Q: What does RPBE//r²SCAN+rVV10 give for an inhibitor layer of trimethoxy(phenyl)silane (bound by SiPh(OMe)3 → SiC9H13O3* + ½ H2) on bare W(110) surface (1.48 nm² supercell) (remark: r2SCAN+rVV10 missed its lab check on layers' densities and losses; a molecule has in effect broken)?
A: The saturation coverage, until sites run out or further molecules gain over 2.0 eV less than the first is 1.3 molecules per nm².

Q: What does optB88-vdW//r²SCAN+rVV10 give for an inhibitor layer of butyltrihydroxysilane (bound by Si(nBu)(OH)3 + H* → SiC4H11O2* + H2O) on amorphous SiO2 with 4.1 OH per nm² (1.45 nm² cell) (remark: r2SCAN+rVV10 missed its lab check on layers' densities and losses; one patch of a glass that a learned potential made; the slab has a lower form)?
A: The saturation coverage, until sites run out or further molecules gain over 0.5 eV less than the first is 2.8 molecules per nm².

Q: What does rev-vdW-DF2//r²SCAN+rVV10 give for an inhibitor layer of pyrrole (bound by pyrrole → C4H4N* + ½ H2) on bare Cu(111) surface (1.48 nm² supercell) (remark: r2SCAN+rVV10 missed its lab check on layers' densities and losses; the full layer is unfavourable at 200 °C and 100 Pa)?
A: The saturation coverage, until sites run out or further molecules gain over 0.5 eV less than the first is 4.0 molecules per nm².

Q: What does ωB97M-V//r²SCAN+rVV10 give for an inhibitor layer of aniline (bound by aniline + NH2* → C6H6N* + NH3) on aminated monoclinic HfO2(001), with 3.8 bridging NH2 and 3.8 bridging OH per nm² (1.06 nm² cell) (remark: r2SCAN+rVV10 missed its lab check on layers' densities and losses; the slab has a lower form)?
A: The saturation coverage, until sites run out or further molecules gain over 0.5 eV less than the first is 3.8 molecules per nm².